Computed values

crystal	space group	case	theory	remark	result
Ga4PAs2Sb	Pmm2	in the In4PAs2Sb lattice	DFT-r2SCAN	-	average distance from each atom to its closest neighbor 2.615 Å; average nearest-neighbor distance at the 4-coordinate Ga site 2.674 Å
Mg4Cu3Ga	P4/mmm	-	SevenNet-l3i5 (machine-learned potential)	without LO-TO splitting	maximum zone-center phonon frequency (no LO-TO splitting) 242 cm-1